crystal	symmetry	case	method	Bader charge of the Er atom in charge state 0 [e]
alpha-AlF3	R-3c	Er on Al's site	r2SCAN	2.40